* trigonal N1 Nb1 Ta1 (P31m): DFT-PBEsol (remark: metallic, and in good metals electrons carry most of the heat) average sound velocity vm 3.90 km/s, longitudinal sound velocity along the fastest direction 6.71 km/s, minimum sound velocity over all directions 3.22 km/s, polycrystalline specific acoustic impedance ρv_L 77.1 MRayl, κ_min (Cahill, 300 K) 1.13 W m⁻¹ K⁻¹
* tetragonal Li1 O5 V2 (P4/nmm): r²SCAN+U magnetization M 0.00 Bohr magnetons per atom
* tetragonal Li1 Na1 O2 Rb2 (P4/nmm): DFT-r2SCAN signed distance to the hull of all other phases (positive above) 39 meV atom⁻¹
* monoclinic Ir1 K3 Li1 O4 (C2/c): DFT-r2SCAN density ρ 4.30 g/cm^3, signed distance to the hull of all other phases (positive above) -40 meV atom⁻¹, cohesive energy 4.03 eV/atom